{"formula": "(110) Al1 Ca1 O5 Ta1 surface", "sg": "#14", "case": "against: SiC", "xc": "band alignment (HSE06, as a correction to r²SCAN)", "remark": "about 0.8 eV more on a face of like energy", "Ev(cubic SiC) − Ev at the HSE06 level [eV]": 1.16}
{"formula": "(100) Gd1 O4 Ta1 surface", "sg": "#14", "xc": "band alignment (HSE06, as a correction to r²SCAN)", "remark": "about 1.4 eV more on a face of like energy", "Ev(cubic SiC) − Ev at the HSE06 level [eV]": 0.04, "HSE06 limiting barrier height for carriers from cubic SiC at the most stable facet [eV]": 0.04}